Calculated properties

Task: estimate the RPBE result for AlB2-type magnesium diboride (P6/mmm, hexagonal).
Answer: unit-cell parameter a 3.095 Å and unit-cell edge length c 3.560 Å
As measured, it has a = 3.084, c = 3.525 Å (polycrystal, X-ray diffraction).

Q: What does DFT-LDA give for wurtzite-structure GaN containing 37.5 at.% magnesium and 12.5 at.% tungsten relative to total cations (fully relaxed, single Ga24Mg18W6N48 SQS) (remark: not checked against measurements)?
A: The a lattice parameter is 3.273 Å and the unit-cell edge c is 5.138 Å.